Simulation summary

1. MoSi2O6 in #15: SCAN+rVV10 theoretical direct gap Eg,dir 0.429 eV
2. Fr2ScInCl6 in #225, (110) slab, 15.4 Å thick film: hybrid DFT (HSE06) theoretical direct gap Eg,dir 4.092 eV
3. Zn4O3S in I-42m: vdW-DF2 theoretical direct gap Eg,dir 0.919 eV
4. BaMgS2, (001) surface slab, thickness ≈ 9 Å, indices referred to the ordered cell, Ca substituted for the outermost Ba: WC theoretical direct gap Eg,dir 2.166 eV